Computed values

At the GGA-PBEsol level, polar orthorhombic (Pca21) ZrO2 with Gd on 3.12% of the cation sites and F on 1.56% of the anion sites (stress-free, one quasi-random Zr31GdO63F cell, uniform polarization reversal through the tetragonal structure) (remark: not checked against measurements) shows a transition-state energy for polarization switching, relative to the initial polar state of 39.9 meV per formula unit, an E<sub>reversed</sub> − E<sub>initial</sub> (dopants fixed in place) of 2.5 meV per formula unit and a P<sub>sp</sub> (half the switching charge along c) of 52.4 μC/cm².

At the r²SCAN level, a V_O filled by two H in amorphous In-Ga-Zn-O, In:Ga:Zn = 3:1:2 (Fermi level at the conduction-band minimum, relative to ½O<sub>2</sub> and ½H<sub>2</sub>) (remark: a learned potential made the glass; not checked against measurements) shows a σ(E<sub>f</sub>) over sites, q = +2 of 0.45 eV and a σ(E<sub>f</sub>) over sites, q = 0 of 0.36 eV.

According to r2SCAN-D4/SMD//B3LYP-D4 with 12 explicit outer waters, the ligand-exchange equilibrium [MoO<sub>2</sub>F<sub>2</sub>(OH)(H<sub>2</sub>O)]⁻ + HF ⇌ [MoO<sub>2</sub>F<sub>3</sub>(H<sub>2</sub>O)]⁻ + H<sub>2</sub>O in water (remark: not checked against measurements, and ωB97M-V/SMD's mean absolute error on binding constants is 1.8 log units) has a decadic logarithm of K<sub>eq</sub> at 25 °C of 4.9.

According to r²SCAN, C on O's site next to Sr on Hf's site in monoclinic HfO2 [P21/c] (charge +2, at a 3-fold site of O, C1 symmetry, local vibrational mode: the highest of 3, mainly a stretch of O-C) (remark: its lab check passed, but had no case like this) has a change in harmonic wavenumber when the defect's carbon-12 atom is replaced by carbon-13 of -31.9 cm^-1 and a ¹⁶O → ¹⁸O isotope shift of the harmonic frequency for an O atom 1.30 Å from the defect C atom of -23.5 cm^-1.

At the transition-state theory on r2SCAN-D4//PBE0-D3(BJ) level, the gas-phase reaction GaMe2(StBu) → GaMe2(SH) + Me2C=CH2 (remark: not checked against measurements) shows a log10 of the high-pressure-limit rate constant in s⁻¹ at 200 °C of -7.9, a log10 of the high-pressure-limit rate constant in s⁻¹ at 300 °C of -4.0 and a log10 of the high-pressure-limit rate constant in s⁻¹ at 400 °C of -1.2.

At the LAK on r2SCAN geometries level, an In atom (bonded to 6 O at 2.08 to 2.24 Å) in amorphous oxide with a metal composition of In:Ga:Zn = 4:2:3 (defect-free, melt-quenched sample 5) (remark: such values missed their lab check, which had only other elements; a learned potential made the glass) shows a nuclear quadrupole interaction constant C_Q(¹¹⁵In) of -229 MHz.

According to rev-vdW-DF2, CH<sub>3</sub>C adlayer on the Co/Si-terminated CoSi<sub>2</sub>(110) surface (1.21 nm² of surface per periodic cell) has a work function of the adsorbate-covered surface at 6.6 per nm² of 3.86 eV and a mean Bader partial charge summed over each adsorbate, at 6.6 adsorbates per square nanometer of -1.55 e.

At the transition-state theory on r2SCAN+rVV10 level, the reaction O-H* + MoF6 → O-MoF5* + HF at a full inhibitor layer of bis(dimethylamino)dimethylsilane (bound by SiMe2(NMe2)2 + H* → SiC4H12N* + C2H7N; 2.1 per nm²), less one molecule per cell, on a-SiO<sub>2</sub> with a surface OH coverage of 4.1 per nm² (1.45 nm² periodic slab, gas held at 10 Pa) (remark: not checked against measurements; its electronic state is in doubt; one patch of a glass that a learned potential made; the reference layer relaxed to a lower form; the slab has a lower form; with estimated vibrations) shows a log₁₀ of the net reaction rate per surface site (s⁻¹) at 250 °C, side reactions ignored of -4.0, a log₁₀ of the net reaction rate per surface site (s⁻¹) at 400 °C, side reactions ignored of -3.0 and a log₁₀ of the net reaction rate per surface site (s⁻¹) at 550 °C, side reactions ignored of -2.3.

According to scalar-relativistic MP2, a neutral He atom interacting with a neutral Pd atom in vacuum (ΔE = E<sub>pair</sub> − ΣE_atom, lowest electronic state identified) (remark: not checked against measurements) has an interatomic potential energy U(r) at r = 1.3 Å of 2.624 eV, an interatomic potential energy U(r) at r = 1.4 Å of 1.424 eV, an interatomic potential energy U(r) at r = 1.5 Å of 0.760 eV, an interatomic potential energy U(r) at r = 1.6 Å of 0.404 eV, an interatomic potential energy U(r) at r = 1.8 Å of 0.127 eV and an interatomic potential energy U(r) at r = 2 Å of 0.058 eV.

According to r²SCAN, diffusion of the Ru vacancy in bulk CsCl-type RuAl (remark: not checked against measurements) has an activation energy for migration of 2.11 eV.

At the ωB97M-V//ωB97X-D3(BJ) level, the gas-phase dissociation ZnH(vinyl)⁻ → ZnH⁻ + C2H3 (remark: not checked against measurements; more diffuse functions might bind the anion more; the ion is at best metastable) shows a D(0 K) of 2.24 eV.

According to ωB97X-D3(BJ), the gas-phase oxidative addition Ru(chd)(CO)2 + HI → RuH(chd)I(CO)2 (chd: 1,3-cyclohexadiene) (remark: a species has a lower, rearranged form; the path may end in a higher isomer of the product) has a Hirshfeld (stockholder) charge of ruthenium in the product of 0.29 e.